{"compound": "V₂Co₃Pd", "space_group": "C2", "method": "PBEsol", "crystal density [g cm⁻³]": 9.142, "average nearest-neighbor distance ⟨dNN⟩ [Å]": 2.494, "lattice constant a [Å]": 4.368, "b-axis lattice constant [Å]": 7.761, "unit-cell parameter c [Å]": 4.348, "∠(a, c) of the conventional cell [deg]": 108.4}
{"compound": "rock-salt GeS", "space_group": "Fm-3m", "experimental value": "GeS (amorphous): density 3.31 g/cm³ (freshly precipitated powder)", "method": "r2SCAN", "crystal density [g cm⁻³]": 4.449, "average nearest-neighbor distance ⟨dNN⟩ [Å]": 2.693, "lattice constant a [Å]": 5.386, "avg. NN distance at the S site (6 neighbors) [Å]": 2.693}
{"compound": "RbVOCl₄", "space_group": "C2", "method": "r2SCAN+D3(BJ)", "crystal density [g cm⁻³]": 2.892, "average nearest-neighbor distance ⟨dNN⟩ [Å]": 2.219, "lattice constant a [Å]": 11.18, "∠(a, c) of the conventional cell [deg]": 109.7, "average Cl-site bond length (first coordination sphere) [Å]": 2.265}
{"compound": "Mn₃Co₁₃", "space_group": "Cmm2", "method": "PBEsol", "remark": "doubtful", "crystal density [g cm⁻³]": 9.525, "average nearest-neighbor distance ⟨dNN⟩ [Å]": 2.404, "lattice constant a [Å]": 4.884, "b-axis lattice constant [Å]": 7.822, "unit-cell parameter c [Å]": 8.497, "avg. NN distance at the Mn site (12 neighbors) [Å]": 2.424}
{"compound": "Zr₂Pt₆B", "space_group": "Fm-3m", "method": "r2SCAN", "crystal density [g cm⁻³]": 16.04, "average nearest-neighbor distance ⟨dNN⟩ [Å]": 2.313, "lattice constant a [Å]": 8.265, "avg. NN distance at the Zr site (12 neighbors) [Å]": 2.923}
{"compound": "MgCN₂", "space_group": "I-42d", "method": "PBEsol", "crystal density [g cm⁻³]": 1.933, "average nearest-neighbor distance ⟨dNN⟩ [Å]": 1.433, "lattice constant a [Å]": 8.888, "unit-cell parameter c [Å]": 5.598, "avg. NN distance at the Mg site (4 neighbors) [Å]": 2.058}
{"compound": "P", "space_group": "Pa-3", "experimental value": "P (phase not stated): density 1.8 g/cm³ (293 K, lower of two allotrope values)", "method": "r2SCAN+D3(BJ)", "crystal density [g cm⁻³]": 1.469, "average nearest-neighbor distance ⟨dNN⟩ [Å]": 1.891, "lattice constant a [Å]": 6.542, "average P-site bond length (first coordination sphere) [Å]": 1.891}
{"compound": "Cl", "space_group": "I4/mmm", "experimental value": "Cl2 (solid, Cmce): density 2.038 g/cm³ (172.17 K, solid at melting point)", "method": "r2SCAN+rVV10", "crystal density [g cm⁻³]": 2.658, "average nearest-neighbor distance ⟨dNN⟩ [Å]": 2.596, "lattice constant a [Å]": 2.596, "unit-cell parameter c [Å]": 6.571, "avg. NN distance at the Cl site (4 neighbors) [Å]": 2.596}
{"compound": "K₃AlP₂", "space_group": "C2/c", "method": "r2SCAN", "crystal density [g cm⁻³]": 1.530, "average nearest-neighbor distance ⟨dNN⟩ [Å]": 2.731, "lattice constant a [Å]": 14.20, "b-axis lattice constant [Å]": 8.378, "unit-cell parameter c [Å]": 7.813, "∠(a, c) of the conventional cell [deg]": 105.5}
{"compound": "Co₂WGe₂", "space_group": "I4/mmm", "method": "PBEsol", "crystal density [g cm⁻³]": 11.21, "average nearest-neighbor distance ⟨dNN⟩ [Å]": 2.368, "lattice constant a [Å]": 3.591, "unit-cell parameter c [Å]": 10.27, "avg. NN distance at the Ge site (5 neighbors) [Å]": 2.286}
{"compound": "C₈H₄Cr₂Te₈P₂", "space_group": "Cmce", "method": "r2SCAN+rVV10", "crystal density [g cm⁻³]": 4.276, "average nearest-neighbor distance ⟨dNN⟩ [Å]": 1.637, "lattice constant a [Å]": 18.02, "b-axis lattice constant [Å]": 9.356, "unit-cell parameter c [Å]": 11.86, "average Te-site bond length (first coordination sphere) [Å]": 2.053}
{"compound": "Mn₂Co₃Zn", "space_group": "P-3m1", "method": "PBEsol", "crystal density [g cm⁻³]": 8.874, "average nearest-neighbor distance ⟨dNN⟩ [Å]": 2.393, "lattice constant a [Å]": 3.961, "unit-cell parameter c [Å]": 9.698, "avg. NN distance at the Zn site (8 neighbors) [Å]": 2.442}
{"compound": "MgAgAlSe₃", "space_group": "Cm", "system": "Cm order with 57% unlike pairs", "method": "HSE06", "crystal density [g cm⁻³]": 4.286, "average nearest-neighbor distance ⟨dNN⟩ [Å]": 2.430, "lattice constant a [Å]": 7.129, "b-axis lattice constant [Å]": 12.53, "unit-cell parameter c [Å]": 7.217, "∠(a, c) of the conventional cell [deg]": 107.8}
{"compound": "Ag₄CuCl₅", "space_group": "R3m", "method": "HSE06", "crystal density [g cm⁻³]": 4.313, "average nearest-neighbor distance ⟨dNN⟩ [Å]": 2.518, "lattice constant a [Å]": 4.127, "unit-cell parameter c [Å]": 52.63, "avg. NN distance at the Ag site (4 neighbors) [Å]": 2.602}
{"compound": "Pb₂LaTaO₆", "space_group": "R-3", "method": "HSE06", "crystal density [g cm⁻³]": 8.863, "average nearest-neighbor distance ⟨dNN⟩ [Å]": 2.144, "lattice constant a [Å]": 6.200, "unit-cell parameter c [Å]": 14.02, "avg. NN distance at the Pb site (6 neighbors) [Å]": 2.571}
{"compound": "Cs₂USe₄", "space_group": "I4/mmm", "method": "r2SCAN", "crystal density [g cm⁻³]": 5.098, "average nearest-neighbor distance ⟨dNN⟩ [Å]": 2.960, "lattice constant a [Å]": 5.449, "unit-cell parameter c [Å]": 17.99, "average Se-site bond length (first coordination sphere) [Å]": 2.683}
{"compound": "YbPt", "space_group": "Pm-3m", "system": "+1.2% biaxial strain in the (111) plane", "method": "r2SCAN", "crystal density [g cm⁻³]": 14.83}
{"compound": "Y₂Hg₂In", "space_group": "P4/mbm", "method": "r2SCAN", "crystal density [g cm⁻³]": 9.054, "average nearest-neighbor distance ⟨dNN⟩ [Å]": 2.992, "lattice constant a [Å]": 7.920, "unit-cell parameter c [Å]": 4.057, "avg. NN distance at the Hg site (9 neighbors) [Å]": 3.082}
{"compound": "BaZn2O3", "space_group": "Immm", "method": "PBEsol", "crystal density [g cm⁻³]": 6.663, "average nearest-neighbor distance ⟨dNN⟩ [Å]": 2.127, "lattice constant a [Å]": 3.495, "b-axis lattice constant [Å]": 4.309, "unit-cell parameter c [Å]": 10.46, "avg. NN distance at the Ba site (8 neighbors) [Å]": 2.798}
{"compound": "ordered Zn₀.₇₅Hg₀.₂₅Se", "space_group": "Fmm2", "system": "Aem2 order", "method": "HSE06", "crystal density [g cm⁻³]": 6.021, "average nearest-neighbor distance ⟨dNN⟩ [Å]": 2.493, "lattice constant a [Å]": 8.228, "b-axis lattice constant [Å]": 8.232, "unit-cell parameter c [Å]": 11.61}
{"compound": "In₂Sc₃Ga₂As₇", "space_group": "I4mm", "method": "r2SCAN", "crystal density [g cm⁻³]": 5.775, "average nearest-neighbor distance ⟨dNN⟩ [Å]": 2.714, "lattice constant a [Å]": 3.874, "unit-cell parameter c [Å]": 39.41, "avg. NN distance at the As site (6 neighbors) [Å]": 2.766}
{"compound": "TiFeBC", "space_group": "P4/nmm", "method": "PBEsol", "remark": "not the ground state", "crystal density [g cm⁻³]": 5.527, "average nearest-neighbor distance ⟨dNN⟩ [Å]": 1.775, "lattice constant a [Å]": 3.183, "unit-cell parameter c [Å]": 7.503, "avg. NN distance at the Ti site (5 neighbors) [Å]": 2.207}
{"compound": "Zr2NbMn2", "space_group": "Immm", "method": "PBEsol", "crystal density [g cm⁻³]": 7.639, "average nearest-neighbor distance ⟨dNN⟩ [Å]": 2.476, "lattice constant a [Å]": 3.736, "b-axis lattice constant [Å]": 5.215, "unit-cell parameter c [Å]": 8.596, "avg. NN distance at the Mn site (3 neighbors) [Å]": 2.335}
{"compound": "Hf₂Co₆C", "space_group": "Fm-3m", "method": "PBEsol", "crystal density [g cm⁻³]": 11.86, "average nearest-neighbor distance ⟨dNN⟩ [Å]": 2.048, "lattice constant a [Å]": 7.397, "average Co-site bond length (first coordination sphere) [Å]": 1.886}
{"compound": "MnFe3B4", "space_group": "C2/c", "method": "r2SCAN", "crystal density [g cm⁻³]": 6.751, "average nearest-neighbor distance ⟨dNN⟩ [Å]": 1.967, "lattice constant a [Å]": 5.854, "b-axis lattice constant [Å]": 15.23, "unit-cell parameter c [Å]": 4.141, "∠(a, c) of the conventional cell [deg]": 134.9}
{"compound": "MnFe", "space_group": "P-6m2", "system": "P-6m2 order with 64% unlike pairs", "method": "r2SCAN", "crystal density [g cm⁻³]": 6.818, "average nearest-neighbor distance ⟨dNN⟩ [Å]": 2.493, "lattice constant a [Å]": 4.281, "unit-cell parameter c [Å]": 5.099}
{"compound": "NaCuIn2Se4", "space_group": "I-42m", "method": "r2SCAN", "crystal density [g cm⁻³]": 4.815, "average nearest-neighbor distance ⟨dNN⟩ [Å]": 2.522, "lattice constant a [Å]": 5.978, "unit-cell parameter c [Å]": 12.20, "avg. NN distance at the Na site (4 neighbors) [Å]": 2.762}
{"compound": "Ti₃TaNb₂GeSi₂", "space_group": "Ima2", "method": "r2SCAN", "crystal density [g cm⁻³]": 7.375, "average nearest-neighbor distance ⟨dNN⟩ [Å]": 2.589, "lattice constant a [Å]": 7.106, "b-axis lattice constant [Å]": 11.86, "unit-cell parameter c [Å]": 6.833}
{"compound": "Sb₂GeTe₄", "space_group": "I-4m2", "experimental value": "Sb2GeTe4 (stable, layered, R-3m): density 6.467 g/cm³ (calculated from lattice parameters)", "method": "r2SCAN", "crystal density [g cm⁻³]": 6.166, "average nearest-neighbor distance ⟨dNN⟩ [Å]": 3.009, "lattice constant a [Å]": 6.077, "unit-cell parameter c [Å]": 12.06, "avg. NN distance at the Sb site (6 neighbors) [Å]": 3.045}
{"compound": "Sc₃Au₂Ga", "space_group": "P4/mmm", "method": "PBEsol", "crystal density [g cm⁻³]": 8.860, "average nearest-neighbor distance ⟨dNN⟩ [Å]": 2.881, "lattice constant a [Å]": 3.338, "unit-cell parameter c [Å]": 10.07, "avg. NN distance at the Ga site (14 neighbors) [Å]": 3.070}
{"compound": "LaScAl₂O₆", "space_group": "Imm2", "method": "PBEsol", "crystal density [g cm⁻³]": 5.429, "average nearest-neighbor distance ⟨dNN⟩ [Å]": 1.958, "lattice constant a [Å]": 5.291, "b-axis lattice constant [Å]": 7.399, "unit-cell parameter c [Å]": 5.216, "avg. NN distance at the Sc site (5 neighbors) [Å]": 2.161}
{"compound": "ordered Sn₁.₅Si₁.₅C", "space_group": "P3m1", "method": "r2SCAN", "crystal density [g cm⁻³]": 5.222, "average nearest-neighbor distance ⟨dNN⟩ [Å]": 2.147, "lattice constant a [Å]": 3.115, "unit-cell parameter c [Å]": 17.58, "avg. NN distance at the C site (4 neighbors) [Å]": 1.939}